First-principles data

- gas-phase dissociation SiMe2(NH2)2 → SiMe(NH2)2 + CH3: ωB97M-V//ωB97X-D3(BJ) (remark: not checked against measurements) bond dissociation energy at 0 K 4.04 eV
- gas-phase dissociation AlPhCl2 → AlCl2 + Ph: r2SCAN-D4//ωB97X-D3(BJ) (remark: not checked against measurements) bond dissociation energy at 0 K 3.72 eV
- gas-phase dissociation HfF3(NMe2) → HfF2(NMe2) + F: r2SCAN-D4//ωB97X-D3(BJ) (remark: not checked against measurements) bond dissociation energy at 0 K 6.82 eV
- bond scission in a free CF3CH2 molecule to form CF3 and CH2, parent molecule: 2,2,2-trifluoroethyl radical: ωB97M-V//ωB97X-D3(BJ) (remark: not checked against measurements) bond dissociation energy at 0 K 4.64 eV
- the gas-phase dissociation LuCl → Lu + Cl: CCSD(T)//ωB97X-D3(BJ) (remark: not checked against measurements; includes a large, rough spin-orbit shift; an atom's spin-orbit lowering may be too small) bond dissociation energy at 0 K 5.65 eV
- gas-phase dissociation Ta(OMe)2 → Ta(OMe) + OCH3: PBE0-D3(BJ)//ωB97X-D3(BJ) (remark: not checked against measurements; a ground state's spin is unsure) bond dissociation energy at 0 K 5.26 eV
- I atom loss from gaseous TaCl4I to form TaCl4: B2GP-PLYP-D3(BJ)//ωB97X-D3(BJ) (remark: not checked against measurements; includes a large, rough spin-orbit shift) bond dissociation energy at 0 K 2.40 eV
- gas-phase dissociation PH2(SMe) → PH2 + SMe: r2SCAN-D4//ωB97X-D3(BJ) (remark: not checked against measurements) bond dissociation energy at 0 K 2.58 eV
- gas-phase dissociation TiMeF2 → TiMeF + F: r2SCAN-D4//ωB97X-D3(BJ) (remark: not checked against measurements) bond dissociation energy at 0 K 6.53 eV
- gas-phase dissociation AlH2(NEtMe) → AlH2 + NEtMe: CCSD(T)//ωB97X-D3(BJ) (remark: not checked against measurements) bond dissociation energy at 0 K 4.10 eV
- bond scission in a free In(NH2) molecule yielding In and NH2: PBE0-D3(BJ)//ωB97X-D3(BJ) (remark: not checked against measurements) bond dissociation energy at 0 K 2.95 eV
- O atom loss from gaseous PdO(OH) to form Pd(OH): CCSD(T)//ωB97X-D3(BJ) (remark: not checked against measurements) bond dissociation energy at 0 K 2.83 eV
- the gas-phase dissociation ZrCp2Cl → ZrCp2 + Cl: B2GP-PLYP-D3(BJ)//ωB97X-D3(BJ) (remark: not checked against measurements) bond dissociation energy at 0 K 5.33 eV
- gas-phase dissociation i-C3F7I → CF3CICF3 + F, parent molecule: heptafluoro-2-iodopropane: PBE0-D3(BJ)//ωB97X-D3(BJ) (remark: not checked against measurements) bond dissociation energy at 0 K 4.25 eV
- bond scission in a free WCl3(NH2) molecule to form WCl3 and NH2: ωB97M-V//ωB97X-D3(BJ) (remark: not checked against measurements) bond dissociation energy at 0 K 3.60 eV
- the gas-phase dissociation SiMe(NHMe) → Si(NHMe) + CH3: B2GP-PLYP-D3(BJ)//ωB97X-D3(BJ) (remark: not checked against measurements) bond dissociation energy at 0 K 3.03 eV
- bond scission in a free GeF(NH2)2 molecule to form GeF(NH2) and NH2: CCSD(T)//ωB97X-D3(BJ) (remark: not checked against measurements) bond dissociation energy at 0 K 1.36 eV
- I atom loss from gaseous IrI(CO)3 to form Ir(CO)3: r2SCAN-D4//ωB97X-D3(BJ) (remark: not checked against measurements) bond dissociation energy at 0 K 2.91 eV
- H atom loss from gaseous TeHCl to form TeCl: PBE0-D3(BJ)//ωB97X-D3(BJ) (remark: not checked against measurements) bond dissociation energy at 0 K 2.50 eV
- Cl atom loss from gaseous GaCl2(OH2) to form GaCl(OH2): ωB97M-V//ωB97X-D3(BJ) (remark: not checked against measurements) bond dissociation energy at 0 K 2.27 eV
- bond scission in a free TiO(OH)2 molecule to form TiO(OH) and OH: r2SCAN-D4//ωB97X-D3(BJ) (remark: not checked against measurements) bond dissociation energy at 0 K 5.32 eV
- the gas-phase dissociation ZrMeF3 → ZrMeF2 + F: B2GP-PLYP-D3(BJ)//ωB97X-D3(BJ) (remark: not checked against measurements) bond dissociation energy at 0 K 6.86 eV
- F atom loss from gaseous VF5 to form VF4: B2GP-PLYP-D3(BJ)//ωB97X-D3(BJ) (remark: not checked against measurements; a structure keeps a stray imaginary mode) bond dissociation energy at 0 K 2.85 eV
- the gas-phase dissociation Sr(C5Me5) → Sr + C5Me5: B2GP-PLYP-D3(BJ)//ωB97X-D3(BJ) (remark: not checked against measurements) bond dissociation energy at 0 K 2.72 eV